Relaxed structures from a DFT study of Co substituting for Al at the coincidence interface of RhAl(110) with O-terminated α-quartz SiO2(0001)

They can include metastable forms and reference structures, such as a clean host or a free molecule. Learned potentials proposed many of the starting structures, and made any amorphous part.

A slab (Al60CoO72Rh61Si30, net moment 4.2 μB), relaxed in r2SCAN with the first 38 atoms held:
224
Lattice="0 8.4245 0 -14.8926 0 0 0 0 36.87" pbc="T T F"
Si -5.125 2.963 15.341
Si -7.641 7.001 15.289
Si -2.621 7.114 15.312
Si -10.2 2.523 15.372
Si -0.187 2.791 15.373
Si -12.622 6.789 15.406
O -1.437 8.027 15.895
O -3.936 3.695 16.121
O -11.61 2.44 16.175
O -14.025 6.661 16.205
O -8.972 6.839 16.205
O -6.437 7.47 16.239
O -1.427 2.673 16.416
O -6.325 2.757 16.416
O -9.073 2.814 16.507
O -14.063 3.468 16.507
O -3.625 6.866 16.564
O -11.574 7.216 16.624
Al -0.347 7.653 17.193
Al -12.498 3.417 17.413
Al -9.851 7.687 17.483
Al -3.614 3.521 17.828
Al -6.742 3.625 17.899
Al -0.682 3.595 17.859
Al -6.664 7.776 17.946
Al -9.608 3.59 18.023
Al -3.731 7.873 18.018
Rh -2.101 1.332 18.122
Al -12.581 7.77 18.12
Rh -14.122 1.272 18.214
Rh -8.294 1.284 18.189
Rh -11.154 1.368 18.217
Rh -5.258 1.433 18.183
Rh -11.219 5.459 18.215
Rh -14.065 5.607 18.196
Rh -8.239 5.644 18.19
Rh -5.18 5.597 18.221
Rh -2.212 5.625 18.195
O -2.749 1.038 6.5
O -8.44 1.499 6.645
O -6.135 5.41 6.629
O -11.153 5.582 6.606
O -4.102 1.056 6.682
O -13.623 1.513 6.816
O -1.944 4.702 6.778
O -10.153 6.41 7.567
O -5.232 6.354 7.577
O -12.613 2.353 7.75
O -7.538 2.224 7.769
Si -8.527 0.997 8.18
Si -3.429 1.279 8.244
Si -6.109 5.15 8.224
Si -11.075 5.219 8.18
Si -2.045 4.264 8.331
Si -13.467 1.124 8.382
O -2.779 2.787 8.406
O -10.401 3.881 8.716
O -7.963 8.016 8.658
O -12.765 8.184 8.82
O -2.747 8.321 8.807
O -5.371 3.909 8.884
O -9.788 1.351 9.119
O -0.624 3.974 9.096
O -2.642 5.586 9.11
O -4.755 1.387 9.22
O -7.346 5.526 9.182
O -12.264 5.624 9.189
O -14.658 1.446 9.415
Si -10.3 2.715 9.815
Si -7.878 6.906 9.822
Si -2.874 7.041 9.807
Si -12.751 6.986 9.907
Si -5.294 2.706 9.957
Si -0.334 2.789 10.14
O -11.738 2.402 10.496
O -9.327 6.581 10.476
O -14.213 6.782 10.521
O -4.344 6.966 10.496
O -6.757 2.419 10.594
O -1.681 2.393 10.93
O -9.271 3.175 10.969
O -1.808 7.322 11.014
O -6.887 7.452 10.974
O -4.26 3.161 11.122
O -11.749 7.338 11.129
O -14.118 3.273 11.21
Si -5.421 7.315 11.644
Si -12.656 2.884 11.743
Si -7.829 2.985 11.664
Si -10.259 7.104 11.69
Si -0.36 7.159 11.69
Si -2.863 2.931 11.886
O -9.689 0.086 12.223
O -7.354 4.411 12.238
O -5.077 0.289 12.391
O -12.022 4.199 12.415
O -14.748 0.049 12.514
O -2.445 4.347 12.542
O -12.723 1.697 12.84
O -0.383 5.97 12.783
O -5.463 6.132 12.752
O -7.978 1.952 12.901
O -10.267 6.045 12.926
O -3.006 1.811 13.031
Si -8.834 0.705 13.44
Si -6.4 4.995 13.406
Si -13.698 0.651 13.589
Si -4.081 0.746 13.585
Si -11.129 4.848 13.581
Si -1.36 4.96 13.558
O -5.506 3.807 14.017
O -0.426 3.776 14.144
O -3.324 7.839 14.069
O -7.843 8.046 14.074
O -10.203 3.737 14.289
O -12.768 7.931 14.273
O -9.878 1.15 14.602
O -7.311 5.573 14.606
O -12.121 5.423 14.739
O -14.468 1.421 14.796
O -4.812 1.446 14.835
O -2.077 5.683 14.8
Al -0.717 1.442 20.142
Al -6.707 1.459 20.133
Al -3.685 1.47 20.08
Rh -2.199 3.541 20.115
Rh -14.125 3.567 20.133
Al -6.684 5.681 20.123
Al -3.691 5.668 20.148
Al -0.727 5.673 20.112
Al -9.659 1.449 20.172
Al -12.637 1.462 20.168
Rh -11.141 3.545 20.185
Rh -8.149 3.574 20.158
Rh -5.185 3.569 20.156
Al -12.631 5.651 20.189
Al -9.665 5.677 20.161
Rh -14.134 7.744 20.191
Rh -11.118 7.768 20.184
Rh -8.162 7.779 20.184
Rh -5.187 7.797 20.16
Rh -2.219 7.8 20.168
Al -12.635 3.561 22.226
Al -9.661 3.567 22.227
Al -6.661 3.572 22.227
Al -3.695 3.566 22.205
Al -0.712 3.566 22.194
Rh -2.206 5.667 22.241
Al -12.633 7.777 22.221
Al -9.637 7.781 22.247
Al -6.684 7.787 22.223
Al -3.688 7.791 22.211
Al -0.728 7.778 22.228
Rh -14.123 1.459 22.258
Rh -11.144 1.46 22.289
Rh -8.163 1.481 22.276
Rh -5.182 1.466 22.254
Rh -2.21 1.48 22.257
Rh -14.128 5.672 22.269
Rh -11.139 5.677 22.279
Rh -8.159 5.672 22.272
Rh -5.187 5.69 22.255
Rh -14.118 3.576 24.332
Rh -8.168 3.577 24.349
Rh -5.186 3.583 24.336
Rh -2.206 3.584 24.323
Al -3.696 5.678 24.344
Rh -14.12 7.788 24.335
Rh -5.19 7.785 24.343
Rh -2.214 7.784 24.326
Al -12.643 1.468 24.375
Al -9.657 1.471 24.373
Al -6.658 1.472 24.367
Al -3.691 1.475 24.363
Al -0.725 1.468 24.356
Rh -11.142 3.578 24.356
Al -12.632 5.68 24.356
Al -9.648 5.68 24.366
Al -6.678 5.682 24.356
Al -0.72 5.682 24.352
Rh -11.137 7.785 24.352
Rh -8.16 7.794 24.355
Rh -14.131 1.453 26.431
Rh -11.144 1.472 26.434
Rh -8.168 1.469 26.426
Rh -5.183 1.495 26.437
Rh -2.188 1.479 26.411
Al -0.693 3.561 26.445
Rh -14.107 5.699 26.402
Rh -11.138 5.679 26.425
Rh -8.165 5.686 26.427
Rh -5.195 5.66 26.413
Rh -2.213 5.679 26.393
Al -3.716 7.814 26.45
Al -12.641 3.573 26.48
Al -9.654 3.576 26.493
Al -6.699 3.573 26.464
Al -3.689 3.562 26.474
Al -12.613 7.793 26.462
Al -9.655 7.788 26.49
Al -6.668 7.791 26.488
Al -0.719 7.807 26.473
Rh -14.133 3.646 28.451
Rh -11.155 3.559 28.481
Rh -8.159 3.574 28.486
Rh -5.198 3.578 28.514
Rh -2.185 3.698 28.476
Rh -14.101 7.713 28.481
Rh -2.228 7.669 28.452
Rh -11.148 7.795 28.48
Rh -8.164 7.791 28.482
Rh -5.173 7.772 28.454
Al -12.762 1.477 28.636
Al -9.656 1.469 28.62
Al -6.638 1.46 28.62
Al -12.615 5.667 28.639
Al -9.663 5.679 28.627
Al -6.67 5.692 28.638
Al -3.737 5.698 28.579
Al -0.69 5.677 28.598
Co -3.545 1.422 28.668
Rh -0.757 1.49 28.824
Al -3.652 3.317 30.297
Al -0.756 8.13 30.331

A slab (Al60CoO72Rh61Si30, net moment 4.7 μB), relaxed in r2SCAN with the first 38 atoms held:
224
Lattice="0 8.4245 0 -14.8926 0 0 0 0 36.87" pbc="T T F"
Si -5.125 2.963 15.341
Si -7.641 7.001 15.289
Si -2.621 7.114 15.312
Si -10.2 2.523 15.372
Si -0.187 2.791 15.373
Si -12.622 6.789 15.406
O -1.437 8.027 15.895
O -3.936 3.695 16.121
O -11.61 2.44 16.175
O -14.025 6.661 16.205
O -8.972 6.839 16.205
O -6.437 7.47 16.239
O -1.427 2.673 16.416
O -6.325 2.757 16.416
O -9.073 2.814 16.507
O -14.063 3.468 16.507
O -3.625 6.866 16.564
O -11.574 7.216 16.624
Al -0.347 7.653 17.193
Al -12.498 3.417 17.413
Al -9.851 7.687 17.483
Al -3.614 3.521 17.828
Al -6.742 3.625 17.899
Al -0.682 3.595 17.859
Al -6.664 7.776 17.946
Al -9.608 3.59 18.023
Al -3.731 7.873 18.018
Rh -2.101 1.332 18.122
Al -12.581 7.77 18.12
Rh -14.122 1.272 18.214
Rh -8.294 1.284 18.189
Rh -11.154 1.368 18.217
Rh -5.258 1.433 18.183
Rh -11.219 5.459 18.215
Rh -14.065 5.607 18.196
Rh -8.239 5.644 18.19
Rh -5.18 5.597 18.221
Rh -2.212 5.625 18.195
O -2.752 1.037 6.499
O -8.437 1.501 6.646
O -6.134 5.409 6.629
O -11.153 5.582 6.607
O -4.105 1.057 6.682
O -13.623 1.513 6.815
O -1.945 4.701 6.778
O -10.153 6.41 7.568
O -5.232 6.353 7.577
O -12.614 2.353 7.749
O -7.536 2.225 7.771
Si -8.525 0.997 8.181
Si -3.43 1.279 8.244
Si -6.109 5.149 8.225
Si -11.075 5.219 8.18
Si -2.045 4.264 8.331
Si -13.467 1.123 8.382
O -2.78 2.786 8.406
O -10.401 3.881 8.715
O -7.962 8.016 8.658
O -12.765 8.184 8.82
O -2.748 8.321 8.807
O -5.371 3.909 8.884
O -9.787 1.351 9.119
O -0.625 3.973 9.095
O -2.641 5.585 9.11
O -4.755 1.387 9.221
O -7.346 5.526 9.182
O -12.264 5.624 9.189
O -14.658 1.446 9.415
Si -10.3 2.715 9.815
Si -7.878 6.906 9.822
Si -2.874 7.041 9.807
Si -12.75 6.986 9.907
Si -5.294 2.706 9.957
Si -0.334 2.789 10.14
O -11.738 2.402 10.496
O -9.327 6.581 10.476
O -14.213 6.782 10.521
O -4.344 6.965 10.496
O -6.757 2.418 10.595
O -1.681 2.394 10.929
O -9.271 3.176 10.969
O -1.808 7.322 11.013
O -6.887 7.451 10.974
O -4.261 3.161 11.122
O -11.749 7.338 11.129
O -14.118 3.273 11.21
Si -5.421 7.315 11.644
Si -12.655 2.884 11.743
Si -7.829 2.985 11.665
Si -10.259 7.104 11.69
Si -0.36 7.159 11.69
Si -2.863 2.931 11.886
O -9.689 0.086 12.223
O -7.354 4.411 12.238
O -5.077 0.289 12.391
O -12.022 4.199 12.415
O -14.748 0.049 12.514
O -2.445 4.347 12.542
O -12.723 1.697 12.84
O -0.383 5.97 12.783
O -5.463 6.132 12.752
O -7.978 1.952 12.901
O -10.267 6.045 12.926
O -3.005 1.811 13.031
Si -8.834 0.705 13.44
Si -6.4 4.995 13.406
Si -13.698 0.651 13.589
Si -4.081 0.746 13.585
Si -11.129 4.848 13.581
Si -1.36 4.96 13.558
O -5.506 3.807 14.017
O -0.426 3.776 14.144
O -3.324 7.839 14.069
O -7.843 8.046 14.074
O -10.203 3.737 14.289
O -12.768 7.931 14.273
O -9.879 1.15 14.602
O -7.311 5.573 14.606
O -12.12 5.423 14.739
O -14.468 1.421 14.796
O -4.811 1.446 14.835
O -2.077 5.683 14.8
Al -0.719 1.442 20.143
Al -6.705 1.459 20.134
Al -3.685 1.47 20.081
Rh -2.199 3.541 20.114
Rh -14.126 3.568 20.132
Al -6.682 5.682 20.125
Al -3.691 5.668 20.15
Al -0.728 5.674 20.114
Al -9.659 1.449 20.171
Al -12.637 1.462 20.167
Rh -11.141 3.545 20.184
Rh -8.148 3.574 20.156
Rh -5.184 3.569 20.155
Al -12.632 5.651 20.19
Al -9.664 5.677 20.161
Rh -14.136 7.744 20.19
Rh -11.117 7.767 20.183
Rh -8.159 7.779 20.186
Rh -5.185 7.797 20.161
Rh -2.221 7.8 20.171
Al -12.636 3.562 22.224
Al -9.661 3.568 22.226
Al -6.658 3.572 22.227
Al -3.695 3.567 22.212
Al -0.713 3.566 22.196
Rh -2.207 5.664 22.243
Al -12.634 7.777 22.218
Al -9.636 7.78 22.244
Al -6.678 7.787 22.228
Al -3.688 7.791 22.217
Al -0.73 7.778 22.232
Rh -14.122 1.46 22.255
Rh -11.144 1.461 22.286
Rh -8.164 1.482 22.272
Rh -5.18 1.47 22.252
Rh -2.211 1.484 22.257
Rh -14.129 5.671 22.269
Rh -11.139 5.676 22.276
Rh -8.158 5.671 22.27
Rh -5.185 5.686 22.256
Al -0.718 1.469 24.347
Rh -14.12 3.576 24.331
Rh -8.167 3.576 24.347
Rh -5.185 3.58 24.337
Rh -2.207 3.584 24.332
Rh -14.113 7.788 24.332
Rh -11.137 7.785 24.347
Rh -8.168 7.795 24.349
Rh -5.201 7.79 24.339
Rh -2.199 7.788 24.325
Al -12.64 1.469 24.37
Al -9.658 1.472 24.371
Al -6.664 1.473 24.36
Al -3.693 1.463 24.38
Rh -11.142 3.578 24.353
Al -12.633 5.68 24.353
Al -9.647 5.679 24.363
Al -6.678 5.683 24.357
Al -3.696 5.693 24.36
Al -0.72 5.682 24.356
Rh -14.125 1.457 26.42
Rh -11.146 1.472 26.431
Rh -8.171 1.472 26.422
Rh -5.199 1.507 26.446
Rh -2.173 1.491 26.425
Rh -14.102 5.695 26.4
Rh -11.139 5.679 26.42
Rh -8.171 5.683 26.425
Rh -5.207 5.652 26.425
Rh -2.203 5.668 26.415
Al -12.64 3.574 26.476
Al -9.654 3.575 26.489
Al -6.696 3.577 26.474
Al -3.696 3.575 26.481
Al -0.699 3.566 26.463
Al -12.613 7.793 26.452
Al -9.656 7.788 26.484
Al -6.672 7.792 26.472
Co -3.703 7.795 26.451
Al -0.726 7.807 26.474
Al -3.576 1.394 28.537
Rh -11.152 3.555 28.478
Rh -8.166 3.574 28.489
Rh -14.123 3.663 28.457
Rh -2.214 3.66 28.529
Al -3.744 5.74 28.543
Rh -14.09 7.688 28.473
Rh -2.203 7.686 28.486
Rh -11.151 7.796 28.472
Rh -8.171 7.787 28.478
Rh -5.223 7.803 28.457
Al -12.768 1.473 28.638
Al -9.658 1.466 28.624
Rh -5.201 3.562 28.565
Al -12.596 5.664 28.644
Al -9.668 5.678 28.628
Al -0.699 5.666 28.604
Al -6.696 1.462 28.653
Al -6.686 5.691 28.654
Rh -0.674 1.495 28.83
Al -0.701 8.129 30.336
Al -3.677 3.569 30.37

A slab (Al60CoO72Rh61Si30, net moment 4.3 μB), relaxed in r2SCAN with the first 38 atoms held:
224
Lattice="0 8.4245 0 -14.8926 0 0 0 0 36.87" pbc="T T F"
Si -5.125 2.963 15.341
Si -7.641 7.001 15.289
Si -2.621 7.114 15.312
Si -10.2 2.523 15.372
Si -0.187 2.791 15.373
Si -12.622 6.789 15.406
O -1.437 8.027 15.895
O -3.936 3.695 16.121
O -11.61 2.44 16.175
O -14.025 6.661 16.205
O -8.972 6.839 16.205
O -6.437 7.47 16.239
O -1.427 2.673 16.416
O -6.325 2.757 16.416
O -9.073 2.814 16.507
O -14.063 3.468 16.507
O -3.625 6.866 16.564
O -11.574 7.216 16.624
Al -0.347 7.653 17.193
Al -12.498 3.417 17.413
Al -9.851 7.687 17.483
Al -3.614 3.521 17.828
Al -6.742 3.625 17.899
Al -0.682 3.595 17.859
Al -6.664 7.776 17.946
Al -9.608 3.59 18.023
Al -3.731 7.873 18.018
Rh -2.101 1.332 18.122
Al -12.581 7.77 18.12
Rh -14.122 1.272 18.214
Rh -8.294 1.284 18.189
Rh -11.154 1.368 18.217
Rh -5.258 1.433 18.183
Rh -11.219 5.459 18.215
Rh -14.065 5.607 18.196
Rh -8.239 5.644 18.19
Rh -5.18 5.597 18.221
Rh -2.212 5.625 18.195
O -2.749 1.036 6.499
O -8.439 1.5 6.645
O -6.138 5.407 6.628
O -11.154 5.581 6.606
O -4.102 1.056 6.682
O -13.621 1.514 6.816
O -1.945 4.701 6.778
O -10.154 6.41 7.567
O -5.235 6.353 7.574
O -7.537 2.224 7.77
O -12.613 2.354 7.75
Si -8.526 0.997 8.181
Si -3.43 1.279 8.244
Si -6.11 5.149 8.223
Si -11.075 5.219 8.18
Si -2.045 4.264 8.331
Si -13.466 1.124 8.382
O -2.78 2.786 8.406
O -10.401 3.881 8.716
O -7.963 8.016 8.658
O -12.765 8.185 8.82
O -2.748 8.321 8.807
O -5.372 3.909 8.883
O -9.788 1.351 9.119
O -0.625 3.973 9.095
O -2.642 5.586 9.11
O -4.756 1.387 9.22
O -7.347 5.526 9.182
O -12.265 5.624 9.189
O -14.658 1.446 9.415
Si -10.3 2.715 9.815
Si -7.878 6.906 9.822
Si -2.874 7.041 9.807
Si -12.751 6.986 9.907
Si -5.294 2.706 9.957
Si -0.334 2.789 10.14
O -11.738 2.402 10.496
O -9.327 6.581 10.476
O -14.214 6.783 10.521
O -4.344 6.965 10.496
O -6.757 2.419 10.594
O -1.681 2.394 10.93
O -9.271 3.176 10.969
O -1.808 7.322 11.014
O -6.887 7.451 10.974
O -4.26 3.161 11.122
O -11.75 7.338 11.13
O -14.118 3.273 11.21
Si -5.421 7.315 11.644
Si -12.656 2.884 11.743
Si -7.829 2.985 11.665
Si -10.259 7.104 11.69
Si -0.361 7.159 11.69
Si -2.863 2.931 11.886
O -9.689 0.086 12.223
O -7.355 4.411 12.238
O -5.077 0.289 12.391
O -12.023 4.199 12.416
O -14.749 0.049 12.514
O -2.445 4.347 12.542
O -12.724 1.697 12.84
O -0.383 5.97 12.783
O -5.463 6.132 12.752
O -7.978 1.952 12.901
O -10.267 6.045 12.926
O -3.006 1.811 13.031
Si -8.834 0.705 13.44
Si -6.4 4.995 13.406
Si -13.699 0.651 13.589
Si -4.081 0.746 13.584
Si -11.129 4.848 13.581
Si -1.36 4.96 13.559
O -5.506 3.806 14.017
O -0.426 3.776 14.144
O -3.324 7.839 14.069
O -7.843 8.046 14.074
O -10.203 3.737 14.289
O -12.768 7.931 14.273
O -9.878 1.15 14.602
O -7.311 5.573 14.606
O -12.121 5.423 14.739
O -14.468 1.421 14.796
O -4.812 1.446 14.835
O -2.077 5.683 14.8
Al -0.717 1.443 20.142
Al -6.707 1.459 20.133
Al -3.685 1.47 20.08
Rh -2.199 3.542 20.116
Rh -14.125 3.568 20.133
Al -6.684 5.681 20.123
Al -3.691 5.668 20.148
Al -0.727 5.673 20.113
Al -9.66 1.449 20.171
Al -12.637 1.462 20.167
Rh -11.14 3.546 20.186
Rh -8.149 3.574 20.158
Rh -5.186 3.569 20.156
Al -12.631 5.651 20.19
Al -9.665 5.677 20.161
Rh -14.135 7.744 20.19
Rh -11.118 7.767 20.185
Rh -8.162 7.779 20.185
Rh -5.187 7.797 20.159
Rh -2.22 7.8 20.168
Al -12.636 3.562 22.226
Al -9.66 3.568 22.228
Al -6.661 3.572 22.226
Al -3.695 3.566 22.205
Al -0.711 3.566 22.194
Rh -2.206 5.667 22.244
Al -12.634 7.777 22.221
Al -9.637 7.78 22.248
Al -6.684 7.787 22.222
Al -3.688 7.791 22.21
Al -0.728 7.778 22.228
Rh -14.122 1.458 22.256
Rh -11.144 1.46 22.289
Rh -8.164 1.48 22.274
Rh -5.182 1.466 22.252
Rh -2.21 1.481 22.257
Rh -14.129 5.672 22.27
Rh -11.139 5.677 22.279
Rh -8.158 5.672 22.273
Rh -5.187 5.69 22.256
Rh -14.122 3.574 24.332
Rh -5.185 3.58 24.334
Rh -2.206 3.582 24.33
Al -3.697 5.681 24.343
Rh -14.121 7.788 24.334
Rh -5.188 7.789 24.342
Rh -2.214 7.788 24.328
Al -12.643 1.468 24.374
Al -9.658 1.471 24.375
Al -6.662 1.472 24.359
Al -3.689 1.473 24.363
Al -0.722 1.468 24.352
Rh -11.142 3.578 24.355
Rh -8.165 3.575 24.351
Al -12.634 5.68 24.355
Al -9.646 5.679 24.367
Al -6.675 5.682 24.361
Al -0.721 5.683 24.356
Rh -11.138 7.785 24.352
Rh -8.16 7.794 24.356
Rh -14.136 1.454 26.427
Rh -11.146 1.471 26.435
Rh -8.162 1.469 26.425
Rh -5.182 1.488 26.427
Rh -2.193 1.467 26.428
Rh -14.107 5.698 26.399
Rh -11.138 5.679 26.423
Rh -8.164 5.685 26.428
Rh -5.19 5.666 26.415
Rh -2.217 5.691 26.397
Al -12.64 3.573 26.476
Al -9.655 3.575 26.491
Al -6.692 3.576 26.467
Al -3.69 3.576 26.462
Al -0.701 3.566 26.45
Al -12.615 7.793 26.461
Al -9.655 7.788 26.491
Al -6.667 7.789 26.485
Al -3.717 7.793 26.455
Al -0.721 7.804 26.477
Rh -14.126 3.664 28.443
Rh -11.154 3.555 28.48
Rh -8.163 3.573 28.48
Rh -5.19 3.569 28.496
Rh -2.205 3.674 28.455
Rh -14.106 7.691 28.477
Rh -2.23 7.692 28.474
Rh -11.15 7.797 28.48
Rh -8.158 7.787 28.481
Rh -5.18 7.794 28.465
Al -12.779 1.474 28.643
Al -9.655 1.464 28.62
Al -6.658 1.468 28.629
Al -3.567 1.451 28.643
Al -12.604 5.666 28.638
Al -9.665 5.681 28.624
Al -6.656 5.68 28.634
Al -0.721 5.666 28.593
Al -3.733 5.68 28.677
Rh -0.69 1.506 28.843
Al -0.729 8.132 30.336
Co -3.661 3.402 30.401
